Compound; Case; Functional; Remark; Hf 4f7/2 core ionization energy (relative to the vacuum level of the surface with no adsorbate, calibrated using one experimental peak) [eV]
hydroxylated monoclinic HfO2(-111) surface (2.3 terminal OH/nm², 2.3 bridging OH/nm²); "surface Hf atom (bonded to 6 O, and to N of the adsorbate; 1.6 Å below the adsorbate-free surface's top heavy atom) beside intact adsorbed (3-aminopropyl)triethoxysilane, 0.76 nm⁻² coverage"; r2SCAN ΔSCF on r2SCAN+rVV10 geometries; "its lab check passed, but had no case like this; partly dissociated, with a bond stretched by over 18%; its calibration, in a metal, may not carry over; a bond of the surface opens; less sure for a transition metal in a compound"; 21.41